Simulation summary

a slab model of the orthorhombic Pca21 Hf0.5Zr0.5O2 (110) surface (free-standing, 8 cation layers) (-3% in-plane biaxial strain, no adsorbates, polar axis along [001], Hf and Zr on alternating planes) was studied in r2SCAN+rVV10 (remark: not checked against measurements), where its bulk in-plane stress parallel to the 4.91 Å cell axis at the film's strain (negative if compressive) equals -12.99 GPa, its tension-positive in-plane stress of the strain-matched bulk at right angles to the 4.91 Å cell edge equals -15.57 GPa and its magnitude of the in-plane shear component of the bulk stress tensor at the same strain (x along the 4.91 Å cell vector) equals 0.02 GPa. Within r2SCAN+rVV10, a slab model of the orthorhombic Pca21 ZrO2 (101) surface (free-standing, 8 cation layers) (polar axis: c, biaxial strain: -3%, adsorbates per 35 Å² cell: 1 OH⁻ (positive face) + 1 H⁺ (negative face)) (remark: not checked against measurements) is found to have a bulk in-plane stress parallel to the 4.91 Å cell axis at the film's strain (negative if compressive) of -12.82 GPa, a tension-positive in-plane stress of the strain-matched bulk at right angles to the 4.91 Å cell edge of -12.34 GPa, a magnitude of the in-plane shear component of the bulk stress tensor at the same strain (x along the 4.91 Å cell vector) of 0.06 GPa, a tensile surface stress along the 4.91 Å in-plane lattice vector (compression negative) of 1.82 N/m, a surface stress component perpendicular to the 4.91 Å axis (positive in tension) of 5.19 N/m and an absolute in-plane shear surface stress parallel to the 4.91 Å cell edge of 1.24 N/m.